tetragonal strontium zinc hydride (SrZnH$_4$) [I4$_1$/a], (001) slab by r²SCAN → IP 5.31 eV
orthorhombic Mg$_5$In$_3$ intermetallic [Cmmm], (110) slab by r2SCAN+rVV10 → γ$_{surf}$ 0.77 J/m²
monoclinic ZrSi$_2$O$_6$ [C2/c], temperature: 300 by Boltzmann equation in PET-MAD, on a structure that the potential relaxed and DFT didn't → ratio of coherences' conductivity κ$_C$ to total lattice thermal conductivity at 300 K (Boltzmann equation, machine-learned force field) 4.09 %, fraction of the scattering of heat-carrying phonons arising from four-phonon (4ph) processes at 300 K in a Boltzmann transport calculation with a machine learning interatomic potential (MLIP) 12.6 %, MFP below which phonons contribute 50% of κ$_{lat}$ at 300 K (ML potential, BTE) 32.0 nm, lattice thermal conductivity κ$_a$ at 300 K (Boltzmann transport, ML potential) 6.17 W/m-K, lattice contribution to the thermal conductivity along b at 300 K (Boltzmann transport, ML interatomic potential) 6.81 W/m-K, lattice thermal conductivity along the c axis at 300 K (BTE, MLIP) 11.11 W/m-K
InBr2 [Pnna] by AMSET without the carriers' screening of phonons (r2SCAN's bands fitted to HSE06's, with spin-orbit coupling) → hole mobility at 600 K (AMSET) 0.0 cm²/(V s), maximum p-type power factor at 600 K from AMSET 0.6 μW/(cm K²), p-type Seebeck coefficient S (10¹⁹ cm⁻³, 600 K, AMSET) 480 uV/K, ZT_max (p-type, T = 600 K, κ$_{ph}$ assumed) 0.04, hole mobility μ$_h$ at 600 K along the second-highest-mobility axis (AMSET) 0.0 cm²/(V s), polar optical phonon scattering rate of holes in the pure crystal at 600 K 1674.5 per ps
Y2Ag3 [I4/mmm] by r²SCAN → B$_0$ 77 GPa
monoclinic cesium bismuth antimonide (Cs$_5$Bi$_2$Sb$_2$) [C2/m] by r2SCAN+rVV10 → mass density 5.26 g/cc, formation energy ΔE$_{cp}$ relative to the most competing phases 2 meV/atom, cohesive energy of the solid 2.20 eV atom⁻¹, total density of states (TDOS) at E$_F$ 0.53 per eV per atom
Sc9Sn3N2 [P-3m1] by r²SCAN → shear elastic modulus 57 GPa, E 142 GPa
triclinic indium gallium aluminum oxide (InGa$_2$AlO$_6$) [P$\bar{1}$], temperature: 300 by r²SCAN → highest principal lattice thermal conductivity (LTC) at 300 K from an r2SCAN phonon BTE calculation 16.21 W/m-K, r2SCAN-BTE orientationally averaged lattice thermal conductivity at 300 K in the isotopically pure limit 12.79 W/m-K, r2SCAN BTE 4ph share of heat-carrying phonon scattering at T = 300 K 3.0 %, phonon mean free path at 50% cumulative lattice thermal conductivity at 300 K (BTE, r2SCAN) 101.9 nm, lattice thermal conductivity κ$_a$ at 300 K from r2SCAN BTE calculations 16.14 W/m-K, component of the lattice thermal conductivity tensor along b at 300 K (DFT-r2SCAN, BTE) 11.07 W/m-K